DFT results

At the RPBE//r²SCAN+rVV10 level, the etch step (*O)Si(OH)3 + H2O(g) + NH3(g) → *OH + NH3(g) + Si(OH)4(g) (H2O breaking the last Si-O back bond, with NH3 as the proton's relay; once the site has reacted with 1 H2O) on α-quartz SiO$_2$(0001) with a silanol number of 9.7 OH/nm² (all geminal) (1.44 nm² cell) (remark: r2SCAN+rVV10 missed its lab check on barriers) shows an activation barrier relative to the adsorbed reactants of 0.70 eV and an E$_{TS}$ (relative to separated reactants) of 0.09 eV.
According to ωB97M-V//r²SCAN+rVV10, the etch step (*Si)2(*SiH)SiH + NH3(g) → (*Si)2SiH(NH2) + *SiH2 (NH3 breaking the Si-Si dimer bond) on (2×1) Si(100) with H on every dimer atom, one each (1.18 nm² cell) (remark: r2SCAN+rVV10 missed its lab check on barriers) has an activation barrier relative to the adsorbed state of 1.07 eV, an E$_{TS}$ relative to the separated reactants of 0.81 eV, a transition-state energy relative to the final state, E$_{TS}$ − E$_{FS}$ of 1.28 eV and a max_(i<j) (E$_j$ − E$_i$) along the reaction path of 1.07 eV.